Computed values

Crystal & Space group & Case & Method & Result \\
\hline
TeS & P1 & at 300 kelvin & r2SCAN+rVV10 & ω at 50% κph accumulation 31 1/cm; ω at 90% κph accumulation 66 1/cm \\
silica (SiO2) & I-42d & at 300 kelvin & DFT-r2SCAN & ω at 50% κph accumulation 115 1/cm; ω at 90% κph accumulation 310 1/cm \\
LaB2O4F & Pbca & at 300 K & DFT-r2SCAN & ω at 50% κph accumulation 299 1/cm \\
cobalt carbodiimide (CoCN2) & P6_3/mmc & at 300 kelvin & DFT-r2SCAN & ω at 50% κph accumulation 89 1/cm; ω at 90% κph accumulation 227 1/cm \\